When 4H-SiC (P63mc) with Bi on 6.25% of the C sites (3.0×10²¹ cm⁻³) (periodic array of neutral dopants, site beside 4 Si (hexagonal), at the undoped r2SCAN lattice, site symmetry 3m, no spin-orbit coupling) is calculated with LAK on r2SCAN geometries (remark: not checked against measurements; another form is close in energy, and other methods may prefer it; the valence band edge is ill-defined), the shift on doping of the lowest level into which the valence band edge splits (majority spin) is -0.389 eV, the spectral weight of the lowest level into which the valence band edge splits (majority spin) is 67 %, the shift on doping of the second-lowest level into which the valence band edge splits (majority spin) is 2.316 eV and the spectral weight of the second-lowest level into which the valence band edge splits (majority spin) is 20 %.
When an O atom (in C2H4O2; bonded to H and C; donating an H bond to O) of reacted acetic acid (turned into C3H7O2 (with CH3 from the slab, on Si)) on amorphous SiO2 with 2.1 OSiMe3 and 2.1 OH per nm² (0.69 nm⁻² coverage) is calculated with PBEsol ΔSCF on r2SCAN+rVV10 geometries (remark: not checked against measurements; one small patch, and a learned potential made the glass; the surface is metastable, as it has a lower form; other products may be lower), the core-level O 1s binding-energy shift (relative to O bonded to H and C in gaseous AcOH) is -2.90 eV.
We ran r2SCAN ΔSCF on r2SCAN+rVV10 geometries on a surface Mo atom (bonded to 10 Mo, and to O and C of the adsorbate; 0.1 Å above the adsorbate-free surface's top heavy atom; one of 3 alike) beside intact adsorbed W(CO)6 on clean Mo(110) (0.89 nm⁻² coverage) (remark: its lab check passed, but had no case like this; partly dissociated, with a bond stretched by over 18%) and found that its core-level Mo 3d5/2 binding energy (from the Fermi level, calibrated to one measured line) is 227.99 eV, its core-level Mo 3d5/2 binding-energy shift (relative to the substrate's own line) is 0.10 eV, its initial-state part of the Mo 3d5/2 shift (relative to the substrate's own line) is 0.22 eV and its final-state (screening) part of the Mo 3d5/2 shift (relative to the substrate's own line) is -0.12 eV.
When an O atom (bonded to 1 Ga and 3 Zn; 3.75 Å from the defect) at an O vacancy holding one H (charge -1; as H on metal; the missing O was bonded to 1 In and 3 Zn; nearest metals In at 1.4 Å, Zn at 2.2 Å, Zn at 2.4 Å, Zn at 3.0 Å and In at 3.2 Å) in InGaZnO4 in the amorphous phase is calculated with r2SCAN (remark: not checked against measurements; a learned potential made the glass; metals trap two of the electrons, and in HSE06 such forms are almost never as stable as charge +1; includes a lasting rearrangement of the glass; without the cell's charged background, about 0.2 eV higher per unit of positive charge; with the core hole its sign may differ), the initial-state O 1s binding-energy shift (relative to its element's mean in the defect-free film) is 0.48 eV and the initial-state O 1s binding-energy shift (relative to the same atom without the defect) is 0.03 eV.